First-principles data

the reaction Ir(C2H4)2(acac)* → Ir(C2H4)(acac)* + C2H4* on Ir(211) precovered with 5.5 H per nm², 1.82 nm² cell, acac: acetylacetonate
functional: harmonic transition-state theory on r²SCAN+rVV10//rev-vdW-DF2
remark: the same calculation in rev-vdW-DF2 missed its lab check on clean surfaces' barriers; DFT didn't follow the whole path; may be too fast, as any rise to the separated fragments isn't counted
log10 of the forward rate constant in s⁻¹ (200 °C): 11.5
log10 of the forward rate constant in s⁻¹ (300 °C): 11.7
log10 of the forward rate constant in s⁻¹ (400 °C): 11.9
log10 of the reaction probability per collision from the gas (300 °C, if the layer doesn't block it): 0.0

reaction Rh(acac)(cod)* → Rh(cyclo[CCH2CH2CHCHCH2CH2CH])(acac)* + H* on Rh(211) precovered with 11.2 B per nm², 1.78 nm² cell, acac: acetylacetonate, cod: 1,5-cyclooctadiene
functional: harmonic transition-state theory on optB88-vdW//rev-vdW-DF2
remark: the same calculation in rev-vdW-DF2 missed its lab check on clean surfaces' barriers; the surface itself rearranges; may be too fast, as any rise to the separated fragments isn't counted
log10 of the forward rate constant in s⁻¹ (200 °C): 6.5
log10 of the forward rate constant in s⁻¹ (300 °C): 7.6
log10 of the forward rate constant in s⁻¹ (400 °C): 8.4

the reaction HCOOH* → HCOO* + H* on Mo(321) precovered with 2.7 CH2CHCH2 per nm², 1.11 nm² cell
functional: harmonic transition-state theory on RPBE//rev-vdW-DF2
log10 of the forward rate constant in s⁻¹ (200 °C): 11.4
log10 of the forward rate constant in s⁻¹ (300 °C): 11.7
log10 of the forward rate constant in s⁻¹ (400 °C): 11.9
log10 of the backward rate constant in s⁻¹ (300 °C, per site at unit coverages): -1.7

reaction Ru(cod)(CO)3* → Ru(cyclo[CCH2CH2CHCHCH2CH2CH])(CO)3* + H* on Ru(0001) precovered with 10.1 H per nm², 1.59 nm² cell, cod: 1,5-cyclooctadiene
functional: harmonic transition-state theory on optB88-vdW//rev-vdW-DF2
remark: the same calculation in rev-vdW-DF2 missed its lab check on clean surfaces' barriers; a bond is so stretched that an adsorbate may be little more than its pieces; a ligand is bound by another atom than usual; the barrier may be far too high, as the path may not begin at the reactant's lowest pose; the search may have missed a lower arrangement of the layer; only an estimate, as no saddle converged; may be too fast, as any rise to the separated fragments isn't counted
log10 of the forward rate constant in s⁻¹ (200 °C): 9.0
log10 of the forward rate constant in s⁻¹ (300 °C): 9.7
log10 of the forward rate constant in s⁻¹ (400 °C): 10.2